Simulation summary

compound	system	functional	remark	result
ZnO (zinc oxide)	Os-on-Zn substitution, charge +3, spin 1/2, about Cs symmetry, nucleus: O with 3 Zn at 1.97 to 2.00 Å and 1 Os at 2.07 Å, 2.07 Å from the atom with the most spin	r²SCAN on HSE06 geometries	in a test radical the isotropic part was over 25% off the all-electron value	isotropic ¹⁷O hyperfine coupling a -0.33 MHz; axial ¹⁷O hyperfine coupling b (A∥ = a + 2b) -2.37 MHz
C-doped Pca2₁ ZrO2 with C substituting on 3.12% of the anion sublattice and compensating O vacancies on 3.12% of O sites	stress-free, Zr32C2O60 cell, uniform polarization reversal with the polar and spacer layers swapping roles	GGA-PBEsol	the same calculation in r2SCAN+rVV10 missed its lab check; real films switch at far lower fields	intrinsic coercive field from the path's steepest slope (forward) 7.6 MV/cm; intrinsic coercive field from the path's steepest slope (backward) 2.5 MV/cm